Q: What does rev-vdW-DF2 give for the reaction RuO(dmbd)* → RuO* + dmbd* on Ru(10-15) (dmbd: 2,3-dimethylbutadiene) (remark: this method puts whole depositions too far uphill)?
A: The reaction energy (each species adsorbed separately) is -0.59 eV.

Task: estimate the rev-vdW-DF2 result for the Mo(110) surface reaction step MoF5(s) + SiH3(s) → MoF4(s) + SiH3F(s), with (s) denoting an adsorbed surface species (remark: this method puts whole depositions too far uphill).
Answer: reaction energy (each species adsorbed separately) -0.82 eV